Calculated properties

According to LDA, ordered Si$_{0.5}$Ge$_{0.5}$ [R$\bar{3}$m, No. 166] ((0001) in-plane biaxial strain of +1.5%, no out-of-plane cell relaxation) has a calculated direct band gap of 0.187 eV.
At the PET-MAD-S 1.6 (machine-learned potential) level, yttrium lutetium vanadium selenide (YLuV$_2$Se$_8$) [I$\bar{4}$, No. 82] (under biaxial strain of -0.75% in the (001) plane) shows a lowest zone-centre optic mode frequency (negative when imaginary) of 47.22 cm-1.
According to PET-OMAD-S (machine-learned potential), tantalum iridium silicide (TaIrSi) [F$\bar{4}$3m, No. 216] (remark: without LO-TO splitting) has a highest Γ-point phonon frequency of 278 cm-1.
According to SevenNet-l3i5+D3(BJ) (machine-learned potential), Cd$_2$Sn$_2$As$_2$BiSb [C2, No. 5] (+2.4% strain along the [100] axis, no transverse cell relaxation) (remark: without LO-TO splitting) has a highest Γ-point phonon frequency of 191 cm-1.